DFT results

rhombohedral Sb(01-15)/orthorhombic Sr₂Si(001) interface
functional: r²SCAN+rVV10
smallest cross-interface atomic separation: 2.57 Å
interface dipole barrier: 1.83 eV

hexagonal YCu₅(0001)/tetragonal InGaSb₂(100) [zincblende (110)] interface
functional: r²SCAN+rVV10
smallest cross-interface atomic separation: 2.35 Å
interface dipole barrier: 0.01 eV

monoclinic TaSb₂(20-1)/cubic BaTe(100) interface
functional: r²SCAN+rVV10
smallest cross-interface atomic separation: 3.64 Å
interface dipole barrier: 0.83 eV

half-Heusler YPtSb(110)/tetragonal Pb₂ZrTiO₆(100) [perovskite (110)] interface
functional: r²SCAN+rVV10
smallest cross-interface atomic separation: 2.17 Å